Simulation summary

Calculations on N impurity at the Σ5 (310)[001] symmetric tilt grain boundary in face-centered cubic Ir (most stable interstitial site, one solute atom per 0.94 nm²) with DFT-r2SCAN (remark: this method missed its lab check) yield a segregation energy from an interstitial site in bulk Ir (negative if bound) of -1.53 eV.